Simulation summary

Calculations on the neutral V_O defect in cubic perovskite KTaO3 (35-atom cell, μ_i = μ_i(pure element)) with r²SCAN yield an energy of formation of 6.45 eV. With PET-MAD-S 1.6 (machine-learned potential), we obtain for a neutral C interstitial in Ti2C (space group Fd-3m) (24-atom cell, C-rich) an energy of formation of -2.29 eV. With PET-OMat-S (machine-learned potential), we obtain for the neutral V_Ti defect in Hf2TiCN2 (space group P-3m1, no. 164) (24-atom cell, μ_i = μ_i(pure element)) an energy of formation of 3.34 eV. Calculations on the neutral V_F defect in rutile-type MnF2 (Mn-rich limit, 24-atom supercell) with MS2 (remark: doubtful: it includes the strain energy of another functional's geometry) yield an energy of formation of 1.78 eV. With TPSS, we obtain for the neutral V_Ti defect in CsCl-type TiOs (Os-rich limit, 32-atom supercell) (remark: doubtful: it includes the strain energy of another functional's geometry) an energy of formation of 3.63 eV. Calculations on a neutral Co-on-Ti antisite in TiCoGe2Si2 (space group R3m) (24-atom cell, from the pure elements) with PET-OMat-S (machine-learned potential) yield an energy of formation of 1.35 eV. With SevenNet-l3i5 (machine-learned potential), we obtain for the neutral Zr_Hf defect in HfZrN2 (space group P-3m1, no. 164) (32-atom cell, μ_i = μ_i(pure element)) an energy of formation of 0.17 eV. With GGA-PBEsol, we obtain for the neutral V_O defect (4-fold site) in HfZr2TiO8 (space group I-42m, no. 121) (24-atom cell, μ_i = μ_i(pure element)) an energy of formation of 5.72 eV. Calculations on a neutral Ti vacancy in ZrTiSi2 (space group Pmn21) (32-atom cell, from the pure elements) with r²SCAN (remark: doubtful: it includes the strain energy of another functional's geometry) yield an energy of formation of 3.39 eV. Calculations on the neutral V_Co defect (site 2 of 2) in LiCo3O6 (space group C2/m, no. 12) (30-atom cell, μ_i = μ_i(pure element)) with GGA-PBEsol (remark: doubtful) yield an energy of formation of 3.92 eV. Calculations on a neutral Cu vacancy in SrCuSb (space group P63/mmc) (24-atom cell, from the pure elements) with SevenNet-0 (machine-learned potential) yield an energy of formation of 0.26 eV. With r2SCAN+D3(BJ)-ATM, we obtain for a neutral Se vacancy (site 1 of 2) in Ti3Se4Te2 (space group P-3m1) (36-atom cell, from the pure elements) (remark: doubtful: it includes the strain energy of another functional's geometry) an energy of formation of 3.08 eV. Calculations on the neutral V_Ge defect (site 7 of 7) in Ge7Si3 (space group Cm, no. 8) (Ge-rich limit, 30-atom supercell) with LDA (remark: doubtful: it includes the strain energy of another functional's geometry) yield an energy of formation of 2.66 eV. Calculations on the neutral V_S defect (next to 6 Mg) in Mg3ZnS4 (space group Pm-3m, no. 221) (32-atom cell, μ_i = μ_i(pure element)) with GGA-PBEsol (remark: doubtful: it includes the strain energy of another functional's geometry) yield an energy of formation of 3.73 eV. Calculations on the neutral V_C defect (next to 6 Hf) in Hf3ZrC3N (space group Pmmm, no. 47) (32-atom cell, μ_i = μ_i(pure element)) with PET-OMat-S (machine-learned potential) yield an energy of formation of 1.96 eV. With optB88-vdW, we obtain for the neutral Li_i defect in W3MoS8 (space group Pmm2, no. 25) (24-atom cell, μ_i = μ_i(pure element)) (remark: doubtful: it includes the strain energy of another functional's geometry) an energy of formation of -0.23 eV. Calculations on the neutral N_i defect in alpha-Si3N4 (N-rich limit, 28-atom supercell) with GGA-PBE (remark: doubtful: it includes the strain energy of another functional's geometry) yield an energy of formation of 5.30 eV. With LDA, we obtain for the neutral V_Se defect in a sheet of GaSe (Ga-rich limit, 36-atom supercell) (remark: doubtful: it includes the strain energy of another functional's geometry) an energy of formation of 1.90 eV. With LDA, we obtain for the neutral V_Cl defect (site 1 of 2) in Ru2Cl3Br3 (space group Amm2, no. 38) (32-atom cell, μ_i = μ_i(pure element)) (remark: doubtful: it includes the strain energy of another functional's geometry) an energy of formation of 3.05 eV. With GGA-PBE, we obtain for the neutral V_O defect (site 6 of 6) in Hf3ZrO8 (space group Pmm2, no. 25) (24-atom cell, μ_i = μ_i(pure element)) (remark: doubtful) an energy of formation of 6.08 eV. Calculations on the neutral V_Mo defect in WMoSe4 (space group P-6m2, no. 187) (24-atom cell, μ_i = μ_i(pure element)) with PBE+D3(BJ) yield an energy of formation of 5.30 eV. With MACE-MPA-0 (machine-learned potential), we obtain for the neutral La_i defect in Ce2LaO3 (space group P-3m1, no. 164) (24-atom cell, μ_i = μ_i(pure element)) an energy of formation of 6.98 eV. Calculations on the neutral V_I defect in γ-CuI (space group F-43m, no. 216) (Cu-rich limit, 32-atom supercell) with PET-OMat-S (machine-learned potential) yield an energy of formation of 2.01 eV. Calculations on the neutral V_P defect (site 1 of 2) in Ga3PAs2 (space group P3m1, no. 156) (36-atom cell, μ_i = μ_i(pure element)) with LDA yield an energy of formation of 3.28 eV.